{"compound": "C13H23N3O3", "space_group": "P1", "method": "r2SCAN+rVV10", "hull distance [meV/atom]": 111, "cohesive energy per atom [eV atom⁻¹]": 4.50, "calculated density [g/cm³]": 1.30}
{"compound": "C14H14N4O4Zn", "space_group": "Cc", "method": "r2SCAN+rVV10 shifted to the HSE06 gap", "n_∞": 1.71, "ε_inf": 2.91, "refractive index at 589 nm": 1.75, "long-wavelength Δn": 0.107, "optical birefringence at 589 nm": 0.121, "constringence": 24}
{"compound": "NpTl3Br6", "space_group": "P2_1/c", "method": "r2SCAN+U", "absolute value of the spin moment μ_S at the Np site (SOC included) [Bohr magnetons]": 3.65, "net spin magnetisation including spin-orbit coupling [μB per formula unit]": 3.88}
{"compound": "Pt8Cr2P", "space_group": "P4/mmm", "method": "DFT (r2SCAN)", "Cr local moment [Bohr magnetons]": 3.16, "P local moment [Bohr magnetons]": -0.03}
{"compound": "IrAcNa2H8", "space_group": "P-3m1", "method": "r2SCAN shifted to the HSE06 gap", "index of refraction at 589 nm for light polarized perpendicular to the c-axis": 2.12, "refractive index along the c axis at 589 nm": 2.20}
{"compound": "ZnLaBa2Se5", "space_group": "Cmc2_1", "method": "r2SCAN+rVV10 shifted to the HSE06 gap", "n_∞": 2.72, "ε_inf": 7.41, "refractive index at 589 nm": 2.75, "long-wavelength Δn": 0.469, "optical birefringence at 589 nm": 1.070, "E_onset (direct absorption, α = 1/μm) [eV]": 1.08}
{"compound": "AlInCu2Pt2Ti2", "space_group": "P-4m2", "method": "DFT (r2SCAN)", "Ti 3d PDOS at E_F (states/eV/Ti atom)": 0.96, "Pt 5d PDOS at E_F (states/eV/Pt atom)": 0.21, "Cu 3d PDOS at E_F (states/eV/Cu atom)": 0.15, "In 5s PDOS at E_F (states/eV/In atom)": 0.009, "In 5p PDOS at E_F (states/eV/In atom)": 0.14, "Al 3p PDOS at E_F (states/eV/Al atom)": 0.28}
{"compound": "CdBa2O2Br2", "space_group": "C2/m", "method": "r2SCAN+rVV10 shifted to the HSE06 gap", "n_∞": 1.90, "ε_inf": 3.62, "refractive index at 589 nm": 1.94, "long-wavelength Δn": 0.020, "optical birefringence at 589 nm": 0.022, "constringence": 33}